Calculated properties

Al4As3Sb in Amm2, neutral Al vacancy (site 2 of 5), 48-atom cell, from the pure elements by PET-OMAD-S (machine-learned potential) → E_form 2.65 eV
K3BiAs6Se12 in P-3, trigonal, neutral potassium interstitial, 44-atom simulation cell, with respect to the elemental phases by HSE06 (remark: doubtful: it includes the strain energy of another functional's geometry) → E_form 0.19 eV
CdZnSe2 in Pmn21, orthorhombic, neutral missing cadmium atom, 32-atom simulation cell, with respect to the elemental phases by MACE-MPA-0 (machine-learned potential) → E_form 2.14 eV
Ca2RhPt3Sn4 in P-4m2, neutral Ca vacancy, 30-atom cell, from the pure elements by HSE06 (remark: doubtful: it includes the strain energy of another functional's geometry) → E_form 3.24 eV
Pd5Ag4 in I4/mmm, neutral Ag vacancy, 27-atom cell, Ag-rich by PBEsol → E_form 1.53 eV
Ca4MgSe5 in R-3m, rhombohedral, neutral oxygen in an interstitial position, 30-atom simulation cell, with respect to the elemental phases by vdW-DF2 (remark: doubtful: it includes the strain energy of another functional's geometry) → E_form -1.21 eV
Tl2SeBr6 in I4/m, tetragonal, neutral selenium-on-bromine antisite (site 1 of 2), 36-atom simulation cell, with respect to the elemental phases by WC (remark: doubtful: it includes the strain energy of another functional's geometry) → E_form 2.19 eV
Ca2HfZrSb4 in P2/m, monoclinic, neutral antimony-on-hafnium antisite, 32-atom simulation cell, with respect to the elemental phases by MS-PBEl (remark: doubtful: it includes the strain energy of another functional's geometry) → E_form 1.90 eV